First-principles data

GeLa3Pd3 [Imm2, no. 44] | r2SCAN | unscreened plasma energy of free electrons: 2.76 eV | least unscreened plasma energy over polarisations: 2.23 eV | lowest plasmon: 11.10 eV | plasmonic quality −ε1/ε2 at 633 nm: 0.33 | sunlight absorbed by an opaque piece: 43 % | daylight through a 10 nm film: 32 %
Ca3Pd4 [R-3] | r2SCAN | unscreened plasma energy of free electrons: 3.66 eV | least unscreened plasma energy over polarisations: 3.55 eV | lowest plasmon: 9.62 eV | plasmonic quality −ε1/ε2 at 633 nm: 0.50 | sunlight absorbed by an opaque piece: 42 % | daylight through a 10 nm film: 46 %